Calculated properties

| crystal | space group | system | functional | remark | isotropic ¹⁹F hyperfine coupling constant [MHz] | anisotropic ¹⁹F hyperfine constant b (A∥ = a + 2b) [MHz] | net spin within the atom's Voronoi cell [electrons] |
|---|---|---|---|---|---|---|---|
| hexagonal La2O3 | P-3m1 | F on O's site next to Ge on La's site, charge -1, spin 1/2, on the O site with 4 La at a mean 2.39 Å, about C1 symmetry, nucleus: F with 3 La at 2.45 to 2.50 Å and 2 O at 2.79 to 2.80 Å, part of the defect, 3.21 Å from the atom with the most spin | DD-PBE0 on HSE06 geometries | this charge is never the stable one | 14.6 | 3.89 | 0.006 |
| sapphire (Al2O3) | - | F_O–F_O center, charge -1, spin 1/2, about C1 symmetry, nucleus: F with 2 Al at 1.89 to 1.93 Å and 1 F at 2.06 Å, part of the defect, 1.89 Å from the atom with the most spin | DD-PBE0 on HSE06 geometries | this charge is never the stable one | 80.6 | 47.3 | 0.051 |